Simulation summary

Formula	Space group	System	Method	Remark	Result
O3 Ru1 Y1	No. 62	Si interstitial	r2SCAN	with the framework broken	binding energy of a single interstitial Si atom -0.24 eV
wurtzite CdTe	P63mc	interstitial Si	r²SCAN+rVV10	with the framework broken	binding energy of a single interstitial Si atom -2.90 eV
MAX-phase Ta₂GaC	-	Si interstitial	r2SCAN	-	binding energy of a single interstitial Si atom -1.71 eV; volume occupied by a single inserted Si atom 7.4 Å³; net spin moment change of the simulation cell after inserting one silicon atom 0.00 Bohr magnetons
Al1 N1 Y3	No. 221	Si interstitial	r2SCAN	with the framework broken	binding energy of a single interstitial Si atom -0.96 eV
Mg4 N4 Zr1	No. 2	Si interstitial	r2SCAN	-	binding energy of a single interstitial Si atom -1.55 eV; volume occupied by a single inserted Si atom 7.8 Å³; net spin moment change of the simulation cell after inserting one silicon atom 0.00 Bohr magnetons
Zr₂AlN MAX phase	-	Si interstitial	r2SCAN	-	binding energy of a single interstitial Si atom 0.73 eV; volume occupied by a single inserted Si atom 4.8 Å³; net spin moment change of the simulation cell after inserting one silicon atom 0.00 Bohr magnetons
Pt2Ge3	Pnma	interstitial Si	r2SCAN	with the framework broken	binding energy of a single interstitial Si atom -1.17 eV
Al1 O4 Ru1	No. 14	Si interstitial	r2SCAN	may include the filling of a band, with the framework broken	binding energy of a single interstitial Si atom 6.06 eV